HSE06 predicts that I substituting for Te (I$_\text{Te}$) (next to 4 Cd) in orthorhombic ordered Mg$_{0.25}$Cd$_{0.75}$Te [Pmm2] (6.25% I doping) has a calculated largest spacing between adjacent energy levels near the Fermi level of 1.791 eV and a calculated electronic gap between occupied and empty levels of 0.000 eV. DD-r²SCANH predicts that K2AuSb [Cmcm] has a calculated largest spacing between adjacent energy levels near the Fermi level of 1.851 eV and a calculated electronic gap between occupied and empty levels of 1.851 eV. HISS gives cubic gadolinium oxide (Gd$_{2}$O$_{3}$) [Ia$\bar{3}$] a calculated largest spacing between adjacent energy levels near the Fermi level of 5.737 eV, a calculated electronic gap between occupied and empty levels of 5.737 eV and a maximum site-projected spin moment of 6.934 μB. When Gd2O3 (Ia-3) is measured, the band gap is 5.5 eV. PBEsol predicts that neutral H at an interstitial site (H$_\text{i}$) in orthorhombic CaMnOS [Cmc2$_{1}$] (32-atom supercell) (remark: not the ground state) has a calculated largest spacing between adjacent energy levels near the Fermi level of 0.601 eV and a calculated electronic gap between occupied and empty levels of 0.601 eV. CAM-B3LYP gives trigonal MgCd$_{3}$SeTe$_{3}$ [P3m1] a calculated largest spacing between adjacent energy levels near the Fermi level of 3.781 eV and a calculated electronic gap between occupied and empty levels of 3.781 eV. HSE06 gives Na substituting for Mg (Na$_\text{Mg}$) in orthorhombic magnesium palladium oxide (MgPd$_{3}$O$_{6}$) [Cmmm] (1-in-4 replacement) (remark: doubtful: a missing or small moment may come from starting with too little spin, or none) a calculated largest spacing between adjacent energy levels near the Fermi level of 1.479 eV. optB88-vdW predicts that S substituting for Br (S$_\text{Br}$) in trigonal hafnium vanadium bromide (HfVBr$_{6}$) [P$\bar{3}$1m] (1-in-18 replacement) (remark: doubtful) has a calculated largest spacing between adjacent energy levels near the Fermi level of 0.372 eV. HSE06+D3(BJ) gives Se substituting for Te (Se$_\text{Te}$) in rhombohedral RhTe$_{6}$Br$_{3}$ [R$\bar{3}$c] (8.33% Se doping) a calculated largest spacing between adjacent energy levels near the Fermi level of 1.691 eV and a calculated electronic gap between occupied and empty levels of 1.691 eV. HSE12s gives tetragonal ordered GaP$_{0.2}$Sb$_{0.8}$ [I$\bar{4}$] a calculated largest spacing between adjacent energy levels near the Fermi level of 1.188 eV and a calculated electronic gap between occupied and empty levels of 1.188 eV. r²SCAN+D3(BJ)-ATM predicts that P substituting for Se (P$_\text{Se}$) in monoclinic Cd$_{2}$Zn$_{2}$S$_{3}$Se [P2] (1-in-4 replacement) has a calculated largest spacing between adjacent energy levels near the Fermi level of 1.694 eV and a calculated electronic gap between occupied and empty levels of 0.000 eV. HSE06 gives Mg substituting for Al in Cu2InAlO4 [Imm2] (1 in 4) (remark: doubtful: a hybrid seldom loses a moment, so this one has probably kept a false state from its start) a calculated largest spacing between adjacent energy levels near the Fermi level of 1.963 eV, a calculated electronic gap between occupied and empty levels of 0.000 eV, a total spin magnetic moment of the cell of 0.000 μB and a maximum site-projected spin moment of 0.193 μB. r²SCAN+D3(BJ)-ATM predicts that Zr substituting for Nb (Zr$_\text{Nb}$) in hexagonal lithium niobium telluride (LiNbTe$_{2}$) [P6$_{3}$/mmc] (1-in-8 replacement) has a calculated largest spacing between adjacent energy levels near the Fermi level of 0.493 eV and a calculated electronic gap between occupied and empty levels of 0.000 eV. HSE06 predicts that Sn substituting for Cr (Sn$_\text{Cr}$) in rhombohedral thallium chromium lead oxide (Tl$_{2}$Cr$_{2}$PbO$_{8}$) [R$\bar{3}$m] (1-in-4 replacement) has a calculated largest spacing between adjacent energy levels near the Fermi level of 2.354 eV and a calculated electronic gap between occupied and empty levels of 2.354 eV. PBEsol gives monoclinic barium titanium oxide (BaTiO$_{3}$) [C2/m] a calculated largest spacing between adjacent energy levels near the Fermi level of 3.637 eV and a calculated electronic gap between occupied and empty levels of 3.637 eV. Measurements on BaTiO3 (phase not stated) find a band gap of 3.41 eV (polycrystal, thermal gap extrapolated to 0 K from high-temperature redox enthalpies, high-temperature equilibrium conductivity). HSE06+D3(BJ) gives Ge substituting for Ti (Ge$_\text{Ti}$) in 1T-TiS$_{2}$ (1-in-9 replacement) a calculated largest spacing between adjacent energy levels near the Fermi level of 0.331 eV and a calculated electronic gap between occupied and empty levels of 0.331 eV. Experimentally, undoped TiS2 (C6, P-3m1) has an optical gap of 0.7 eV (298 K, Ti1+xS2, x near 0). HSE06 predicts that As substituting for O in spinel ZnGa2O4 [Fd-3m] (1 in 16) has a calculated largest spacing between adjacent energy levels near the Fermi level of 1.098 eV and a calculated electronic gap between occupied and empty levels of 0.000 eV.